Calculated properties

* SiCl2N(C(CH3)(NCH3))(CH3)_ad → SiClN(C(CH3)(NCH3))(CH3)_ad + Cl_ad at the silicon-terminated (011) surface of MnP-structured RhSi (b < a < c): r2SCAN+rVV10//rev-vdW-DF2 (remark: the same calculation in rev-vdW-DF2 missed its lab check) activation energy from the adsorbed reactant 0.13 eV
* gas-phase dissociative ionization e⁻ + Rh(Me-amd) → Rh⁺ + Me-amd + 2 e⁻, Me-amd: N,N'-dimethylacetamidinato: ωB97M-V//ωB97X-D3(BJ) (remark: not checked against measurements; a ground state's spin is unsure; an atom's spin-orbit lowering may be too small) thermodynamic threshold energy at 0 K 10.12 eV
* COOH_ad → CO_ad + OH_ad on NiSi(010) (Ni/Si-term., b < a < c): RPBE//rev-vdW-DF2 (remark: not checked against measurements) surface reaction energy ΔE, each adsorbate in its own cell -0.83 eV
* AuCu3-type YPt3, crystal structure from r2SCAN: r2SCAN with spin–orbit coupling + Boltzmann transport with a constant relaxation time (remark: the same calculation in r2SCAN missed its lab check on Hall coefficients for a constant mean free path) low-field Hall coefficient R0 at T = 295 K 2.22 ×10⁻¹⁰ m³/C
* amorphous In-Zn oxide (In:Zn = 1:1), O atom (of a hydroxyl; neighbours Zn at 2.08 Å (which has 4 O), Zn at 2.08 Å (4 O), Zn at 2.23 Å (4 O); H at 0.971 Å; 0.97 Å from the defect) at interstitial H (charge +1; as a hydroxyl; nearest metals Zn at 2.5 Å, Zn at 2.6 Å, Zn at 2.6 Å, Zn at 2.7 Å and Zn at 2.7 Å), 1 eV broadening, energy scale calibrated to ZnO's measured peak: LAK with a full core hole on r2SCAN geometries (remark: not checked against measurements; a learned potential made the glass; the structure isn't a minimum in HSE06; includes a lasting rearrangement of the glass) X-ray absorption cross-section σ at O K-edge peak 1 of 2 1.81 Mb, σ_peak (O K-edge, 2nd of 2 peaks) 0.55 Mb
* amorphous SiO2 film surface with an areal OH density of 4.1/nm², reaction O-H* + SiMe2(NMe2)2 → O-SiMe2(NMe2)* + HNMe2 (SiMe2(NMe2)2 = bis(dimethylamino)dimethylsilane), 1.45 nm² of surface per supercell: ωB97M-V//r2SCAN+rVV10 (remark: r2SCAN+rVV10 missed its lab check on barriers; one patch of a glass that a learned potential made; the slab has a lower form) surface reaction barrier starting from the adsorbed state 0.35 eV, ETS relative to the separated reactants -0.86 eV
* CsCl-type RhIn (Pm-3m), crystal structure from r2SCAN: DFT (PBEsol) (remark: the lattice has imaginary phonons at 295 K in one or more functionals) ρ₀λ figure of merit in the constant-mean-free-path approximation 13.0 ×10⁻¹⁶ Ω m²
* N on O's site in amorphous InGaZnO4 (cooled at 3 K/ps), at an O site originally bonded to Ga at 1.87 Å, Zn at 2.06 Å, In at 2.12 Å, Fermi level at the conduction band minimum, against ½N2 and ½O2: HISS (remark: a learned potential made the glass; not checked against measurements, and a related check on crystals missed; a single hole may be bound too weakly; one site in one model) formation energy at charge 0 4.59 eV
* an antiparallel bilayer of ZrSe2 on GaSe in AbbA CbA stacking, sites lettered from the bottom, anions in capitals, strained to a common lattice: HSE06 on r2SCAN+rVV10 geometries (remark: not checked against measurements) E_VBM(Γ) − E_vac (top side) -6.148 eV, wavefunction weight on layer 1 from the bottom at the valence band edge Ev 0.00 %, wavefunction weight on layer 2 from the bottom at the valence band edge Ev 100 %, M-point conduction-band minimum (CBM) measured from the upper-surface vacuum level -5.041 eV, contribution of layer 1 from the bottom to the conduction band minimum 1 %, contribution of layer 2 from the bottom to the conduction band minimum 99 %
* CO⁺ + W(N2) + 2e⁻ fragmentation channel of gas-phase W(CO)(N2) under electron impact: PBE0-D3(BJ)//ωB97X-D3(BJ) (remark: not checked against measurements; includes a large, rough spin-orbit shift; a ground state's spin is unsure) thermodynamic threshold energy at 0 K 15.79 eV
* gas-phase ion-pair formation e⁻ + EtSH → CH3CH2S⁺ (rearranged) + H⁻ + e⁻, parent molecule: ethanethiol: ωB97M-V//ωB97X-D3(BJ) (remark: not checked against measurements) thermodynamic threshold energy at 0 K 10.04 eV
* the reaction CH3C* → CH3* + C* on Mo(321): optB88-vdW//rev-vdW-DF2 (remark: not checked against measurements) surface reaction energy ΔE, each adsorbate in its own cell -0.27 eV